With r2SCAN, we obtain for Ti diffusion along the coincidence interface of Rh(111) with Ti-terminated TiN(111) (matched at 16:13 surface cells, rotated by 13.9°, TiN strained by -0.4% and -0.4%) (remark: this method missed its lab check; an idealized interface; metastable, as the host can rebuild around the defect) an excess energy of the Ti_Rh–V_Rh defect complex over the most favorable Ti state there of 1.28 eV.